Formula	Space group	Method	Result
Tl2BaC2O6	R-3m, #166	r²SCAN shifted to the HSE06 gap	n∞ 1.85; optical permittivity ε_opt 3.42; optical constant n at 589 nm 1.89; long-wavelength Δn 0.174; birefringence value (Δn) at λ = 589 nm 0.190; reciprocal dispersive power 29
Sc3Se4O12F	P6_3, #173	r2SCAN	volume per atom 13.7 A^3/atom
PtBa4As	I4/mcm, #140	r2SCAN	average QTAIM atomic volume of Ba 34.2 Å^3; average QTAIM atomic volume of Pt 54.2 Å^3; average QTAIM atomic volume of As 47.5 Å^3
RaSeF6	R-3m, #166	HSE06	computed smallest direct gap 5.63 eV; computed band gap with SOC 5.48 eV; computed SOC-corrected minimum direct gap 5.51 eV
NiSiAsP2	Cm, #8	r2SCAN	volume per atom 16.3 A^3/atom
RhBiS	P2_13, #198	r2SCAN	electron density-of-states effective mass 2.8 mₑ; conduction band effective density of states Nc at 300 K 1.2e+20 cm⁻³; E_CB2 − E_CB1 0.00 eV; effective mass of a hole (m*h) 0.44 mₑ; density-of-states mass md* for holes 2.2 mₑ; Nv at 300 K 8.4e+19 cm⁻³
K2AgFeCl6	P21/c	r²SCAN+U+rVV10	average QTAIM atomic volume of K 20.7 Å^3; average QTAIM atomic volume of Ag 18.3 Å^3; average QTAIM atomic volume of Fe 9.3 Å^3; average QTAIM atomic volume of Cl 29.2 Å^3
Ca2MgRh5B2	P4/mbm	r2SCAN	unscreened Drude ħω_p 4.38 eV; unscreened plasma energy (minimum over polarisation directions) 3.29 eV; first (lowest) plasmon energy 12.65 eV; plasmonic quality factor −ε1/ε2 at 633 nm 0.11; αs (opaque sample) 41 %; luminous transmittance T_lum for a 10 nm thin film 32 %
Al2MgSc3	P4/mmm, #123	r2SCAN	formation energy from the elements -0.34 eV/atom
InSc4C2Sb	P-6m2, #187	r2SCAN	Sc 3d partial density of states at the Fermi level per eV per Sc atom 0.40; In 5s partial density of states at the Fermi level per eV per In atom 0.058; In 5p partial density of states at the Fermi level per eV per In atom 0.29; C 2p partial density of states at the Fermi level per eV per C atom 0.016; Sb 5s partial density of states at the Fermi level per eV per Sb atom 0.013; Sb 5p partial density of states at the Fermi level per eV per Sb atom 0.30
Fr2TlYI6	Fm-3m	HSE06	computed smallest direct gap 3.75 eV; computed band gap with SOC 3.44 eV; computed SOC-corrected minimum direct gap 3.44 eV
NpUMn2O8	Cmmm, #65	r²SCAN+U	volume per atom 13.0 A^3/atom
C18H16MnN5O4	P-1	r²SCAN+rVV10	C11 23.5 GPa; C12 14.9 GPa; C13 11.0 GPa; C22 27.4 GPa; C23 5.3 GPa; C33 35.7 GPa
Sn2Pt3Pd3	Pmmm, #47	r2SCAN	formation energy from the elements -0.46 eV/atom
In5CdLa2	I4/mmm, #139	r2SCAN	La 5d partial density of states at the Fermi level per eV per La atom 0.77; La 4f partial density of states at the Fermi level per eV per La atom 0.12; Cd 4d partial density of states at the Fermi level per eV per Cd atom 0.010; In 5s partial density of states at the Fermi level per eV per In atom 0.079; In 5p partial density of states at the Fermi level per eV per In atom 0.31
CsCd2F6	P-31m	r2SCAN	average QTAIM atomic volume of Cs 38.4 Å^3; average QTAIM atomic volume of Cd 14.0 Å^3; average QTAIM atomic volume of F 17.4 Å^3